AlN [P63mc], cleavage fracture on (10-14) planes, wurtzite phase, 0.38 Å gap between the atomic planes at the cut, both surfaces ending in Al
functional: DFT (r2SCAN)
remark: may depend on the slab's thickness
largest atomic magnetic moment (rigidly separated, far apart): 0.57 μB

o-HfO2 [Pca21], silicon-oxygen pair (Si_Hf–O_i), charge +1, spin 1/2, about C1 symmetry, nucleus: O with 1 O at 1.31 Å, 1 Si at 1.81 Å and 1 Hf at 2.87 Å, part of the defect and with the most spin
functional: hybrid DFT (HSE06)
remark: the electron may be partly the host's own
principal ¹⁷O hyperfine value (smallest in size): 44.6 MHz
principal ¹⁷O hyperfine value (middle in size): 47.6 MHz
principal ¹⁷O hyperfine value (largest in size): -258 MHz
core-polarization part of the isotropic ¹⁷O hyperfine coupling: 84.8 MHz

interstitial sulfur just below the tungsten (110) surface, S in its lowest-energy position at 2.15–4.3 Å depth, 1.8 atoms nm⁻²
functional: rev-vdW-DF2
remark: metastable, as a structure with a displaced host atom lies over 1 eV lower
largest displacement of a host atom: 0.52 Å
strain energy of the host lattice: 4.57 eV

amorphous indium gallium zinc oxide with an atomic ratio of In:Ga:Zn = 2:3:1, Ga atom (with a share of the trapped electrons; neighbours O at 1.88, 1.90 and 2.02 Å; nearest metal Ga at 2.44 Å; 1.7 Å from the defect) at an O vacancy (charge 0; the missing O was bonded to 2 Ga and 1 Zn; nearest metals Ga at 1.6 Å, Ga at 1.7 Å, Zn at 2.7 Å, Ga at 3.4 Å and Zn at 3.5 Å)
functional: DFT (r2SCAN)
remark: a learned potential made the glass
gain of s electrons in the atom's sphere (relative to the same atom without the defect): 0.09